Simulation summary

Crystal, Space group, Case, Method, Remark, Result
reaction [Pb(C2H3N3)(H2O)5]²⁺ ⇌ [Pb(C2H2N3)(H2O)3]⁺ + 2 H2O + H⁺ in aqueous solution, -, "ligand, in any protonation state: 1,2,4-triazole", DLPNO-CCSD(T)/CBS//B3LYP-D4 plus ωB97M-V/SMD solvation with no outer waters and a literature proton hydration energy, the same calculation in ωB97M-V/SMD missed its lab check; the method's mean absolute error on like measurements is 4.4 log units, acidity constant pK_a at 25 °C 3.3
the gas-phase reaction Hf(CH3)2Cp2 → Hf(cyclo[CCHCHCHCH])(CH3)Cp + CH4, -, -, rev-vdW-DF2//PBE0-D3(BJ), not checked against measurements, ΔrH(298 K) 206.6 kJ mol⁻¹
H3PO4 attack in water that cleaves the Si–N bond at the Si(NH2)-NH corner of a Si4(NH)6 cage (a model of silicon nitride with the other corners H-capped), -, "direct reaction in 1 M etchant without forming an adduct, 3 extra explicit solvent waters", ωB97M-V/SMD//B3LYP-D4, this method missed its lab check; the change with temperature is unreliable; ωB97M-V's Si-N barriers are far below those from measured etch rates, "free energy of activation ΔG_act (80 °C, max. rise from reactants or any prior minimum) 20.5 kJ mol⁻¹; log10 k (Eyring, per bond, k in s⁻¹, 80 °C, 1 M etchant) 9.8; free energy of activation ΔG_act (160 °C, max. rise from reactants or any prior minimum) 37.5 kJ mol⁻¹; log10 k (Eyring, per bond, k in s⁻¹, 160 °C, 1 M etchant) 8.4"
the reaction RuH2(PF3)* → RuH(PF3)* + H* on CsCl-type RuSi(110), -, -, non-spin-polarized r²SCAN+rVV10//rev-vdW-DF2 in VASP, the same calculation in rev-vdW-DF2 missed its lab check; these minima needn't be the lowest, forward Eb with the local minimum just ahead of the TS on the path as initial state -0.008 eV; reverse barrier from the local minimum just after the transition state 0.283 eV
gas-phase bond fission of InH(NH3) yielding In(NH3) + H, -, -, r²SCAN-D4//ωB97X-D3(BJ), not checked against measurements, bond dissociation energy (BDE) at 0 K 2.51 eV
amorphous In-Ga-Zn oxide (In:Ga:Zn = 3:1:2), -, "O atom (bonded to 1 In and 3 Zn at 1.96 to 2.07 Å), defect-free, quenched sample 5", HSE06 on r²SCAN geometries, such values missed their lab check; a learned potential made the glass, ¹⁷O quadrupole coupling constant (C_Q) -3.35 MHz
neutral Mg atom interacting with a neutral Nb atom in vacuum, -, most stable electronic state found within the spin-unrestricted approach, scalar-relativistic r²SCAN, -, ⟨S²⟩ at 0.2 Å 3.75; ⟨S²⟩ at 0.25 Å 0.75; ⟨S²⟩ at 0.3 Å 0.75; ⟨S²⟩ at 0.35 Å 0.75; ⟨S²⟩ at 0.4 Å 0.75; ⟨S²⟩ at 0.45 Å 3.76
the reaction Ru(cod)(CO)3(g) + 1/9 (CH3)3CNH2(g) → Ru(s) + 59/18 CH3CCH(g) + 3/2 CO2(g) + 1/9 HCN(g), -, "cod: 1,5-cyclooctadiene", ωB97M-V with measured sublimation enthalpies, this method missed its lab check, "change in enthalpy on reaction, ΔH, at 298 K 4.02 eV"
amorphous In-Ga oxide (In:Ga = 1:2), -, "O atom (bonded to 1 In and 2 Ga; 3.59 Å from the defect) at interstitial H (charge +1; as a hydroxyl; nearest metals Ga at 2.4 Å, Ga at 2.4 Å, Ga at 2.7 Å, Ga at 2.8 Å and Ga at 3.0 Å)", r²SCAN, such values missed their lab check; a learned potential made the glass; includes a lasting rearrangement of the glass, ¹⁷O quadrupole coupling constant (C_Q) 4.58 MHz; η (EFG) 0.34
AuAl, P21/m, -, r²SCAN + spin-orbit coupling + Boltzmann transport, the same calculation in r2SCAN missed its lab check, "electron–phonon-limited resistivity ρxx(673 K) along a 50.1 micro-ohm cm; yy component of the phonon-limited resistivity tensor at T = 673 K, b direction 39.1 micro-ohm cm; phonon-limited resistivity at 673 K, zz component 21.5 micro-ohm cm; off-diagonal xz component of the phonon-limited resistivity tensor at 673 K 1.77 micro-ohm cm; direction-averaged phonon-limited resistivity at 673 K 32.5 micro-ohm cm"
Al(CH3)3 adsorbed on Al/Ir-terminated IrAl(110), -, -, detailed balance with unit sticking on RPBE//rev-vdW-DF2, "the same calculation in rev-vdW-DF2 missed its lab check on binding energies; a bond is so stretched that an adsorbate may be little more than its pieces; some starts fell apart, so it may be short-lived", log10 of the rate constant for desorption in s⁻¹ at 200 °C 10.0; log10 of the rate constant for desorption in s⁻¹ at 300 °C 11.3; log10 of the rate constant for desorption in s⁻¹ at 400 °C 12.1
SiH3N(CH3)2 adsorbed on Co/Si-terminated CoSi(100) precovered with 1.3 iPr-amd per nm², -, "1.56 nm² cell, iPr-amd: N,N'-diisopropylacetamidinate", rev-vdW-DF2, it may split as it lands, nearest-neighbour N_ads–Si_surf distance 2.01 Å; nearest-neighbour Si_ads–Co_surf distance 2.20 Å; minimum Si-Si bond length between adsorbate and surface 2.76 Å; nearest-neighbour H_ads–Co_surf distance 1.52 Å; intra-adsorbate C–N bond length 1.48 Å; intra-adsorbate N–Si bond length 1.88 Å
TiSi2, Fddd, "P on Si's site, with a the shortest axis and c the longest", PBEsol + defect scattering theory, not checked against measurements, direction-averaged residual resistivity per atomic percent in the dilute limit 1.55 μΩ cm per at.%
InGaZnO4 in the amorphous state, -, "O atom (neighbours Zn at 1.93 Å (which has 4 O), In at 2.07 Å (5 O), In at 2.11 Å (4 O); 3.02 Å from the defect) at an O vacancy (charge +1; the missing O was bonded to 2 In and 2 Zn; nearest metals In at 2.1 Å, Zn at 2.4 Å, In at 2.4 Å, Zn at 2.8 Å and Zn at 3.8 Å)", r²SCAN, not checked against measurements; a learned potential made the glass; it may ionize in a larger cell; this form is never the stable one in HSE06, ¹⁷O isotropic hfcc -71.0 MHz; ¹⁷O hyperfine tensor eigenvalue closest to zero -63.1 MHz; principal ¹⁷O HFCC (middle in magnitude) -63.6 MHz; principal value of A(¹⁷O) with the largest magnitude -86.4 MHz
neutral Cl atom interacting with a neutral I atom in vacuum, -, "lowest electronic state found, classical scattering, repulsive part of the potential, vs. center-of-mass energy", scalar-relativistic LDA, not checked against measurements, momentum transfer cross-section σmt at a collision energy of 100 eV 4.63 Å²; momentum transfer cross-section σmt at a collision energy of 300 eV 2.78 Å²; momentum transfer cross-section σmt at a collision energy of 1000 eV 1.39 Å²; momentum transfer cross-section σmt at a collision energy of 3000 eV 0.669 Å²
gaseous GaCl3(SMe2), -, -, PBE0-D3(BJ), -, "closest Ga-Cl separation between the central atom and its ligands 2.145 Å; largest Ga-Cl separation between central Ga and a ligand Cl 2.161 Å; distance from the central Ga to the ligand S atom 2.408 Å; q(Ga) of the central atom, IAO 0.67 e; net Bader charge on the Ga center 1.60 e"